{"compound": "Al", "space_group": "Fm-3m", "system": "in shear on (111) along [-1-12], other stresses relaxed", "method": "r²SCAN", "remark": "past the first instability in r2SCAN", "smallest aluminum–aluminum separation at maximum stress between atoms that were neighbours at zero strain [Å]": 2.67, "d_max(Al–Al) at peak stress over the neighbour pairs of the undeformed lattice [Å]": 3.11}
{"compound": "Σ29 (520)[001] symmetric tilt grain boundary in CsCl-type RhAl", "method": "r²SCAN", "shortest Al-Al contact [Å]": 2.59, "d_min(Al-Rh) [Å]": 2.44, "shortest Rh-Rh contact [Å]": 2.56}